First-principles data

* Ba2GaAl (R3m): TM (remark: doubtful: it includes the strain energy of another functional's geometry) E_f -0.3 eV atom⁻¹
* MoRuCo (P6_3/mmc): DFT-LDA mean atomic volume 13 Å^3/atom